Simulation summary

## MgCdZn3S5 in R3m
PET-OMat-S (machine-learned potential) results
single-crystal elastic constant C44: 22.00 GPa
isotropic Poisson ratio (VRH): 0.316
polycrystalline P-wave velocity: 5.050 km s⁻¹
aggregate shear-wave velocity VS: 2.619 km s⁻¹
elastic Debye temperature θD: 311.9 K

## trigonal GeSi4C in P3m1
MS2 results
remark: doubtful: it includes the strain energy of another functional's geometry
formation energy per atom: 0.39 eV/atom

## trigonal TiWC in P3m1
PBE results
a: 3.008 Å
c lattice constant: 4.833 Å

## rhombohedral SrPbCl4 in R-3m
r2SCAN+rVV10+SOC results
remark: doubtful: it includes the strain energy of another functional's geometry
formation energy per atom: -2.12 eV/atom

## tetragonal HfTaC2 in P4/mmm, point defect N_C (next to 2 Hf and 4 Ta), x_N = 6.25%
r2SCAN+rVV10 results
average DOS within approximately ±0.4 eV of the Fermi level: 0.229 states/eV per atom

## (100) tetragonal CeNi2SiGe surface in I4mm, film thickness 4.1 Å
optB86b-vdW results
WF: 4.07 eV

## (010) orthorhombic ordered WGe0.5Si1.5 surface in Cmmm, film thickness 11.9 Å
LDA results
calculated band gap: 0.00 eV

## (10-11) rhombohedral PdNi surface in R-3m, film thickness 7.0 Å
PBE results
mean nearest-neighbour distance: 2.498 Å
vertical distance between the film's topmost and bottommost nuclei: 6.258 Å
shortest interatomic distance: 2.402 Å

## LiCoF4 in P21/c, neutral Li vacancy, 36-atom cell
PBE results
remark: not the ground state
maximum site-projected spin moment: 2.813 μB

## monoclinic ordered ZnIn0.5Ga0.5AlO4 in C2/m
MACE-MPA-0+D3(BJ) (machine-learned potential) results
volume: 10.7 Å³ per atom

## (11-20) trigonal LiAlS2 surface in P3m1, film thickness 5.6 Å
HSE06@PBE results
calculated band gap: 3.99 eV

## (11-20) rhombohedral ZnSiSe3 surface in R3c, film thickness 9.7 Å
PBE results
remark: doubtful: the cells may differ in a second way, such as a distortion that only some of them made, so their differences needn't come from the stated change
calculated band gap: 1.62 eV

## defect chalcopyrite ZnGa2S4 in I-4, Cl substituting for S, 1 in 20
LDA results
remark: doubtful: it includes the strain energy of another functional's geometry
substitution energy: 1.29 eV

## Nb in Im-3m, (110) surface, 13.8 Å film
PET-OMAD-S (machine-learned potential) results
surface energy γ: 2.12 J/m^2
experiment: Nb (Im-3m): mean surface energy 2.1 J/m² (high temperature, printed temperature unit doubtful)

## orthorhombic Sc2YGaN4 in Pmmm, neutral point defect Vac_Sc, pure-element reservoirs, 32-atom supercell
AM05 results
remark: doubtful: it includes the strain energy of another functional's geometry
ΔEf: 8.94 eV

## MnFeNi in P3m1, (11-20) surface, 6.1 Å film
vdW-DF-C09 results
remark: doubtful: it includes the strain energy of another functional's geometry
surface energy γ: 3.74 J/m^2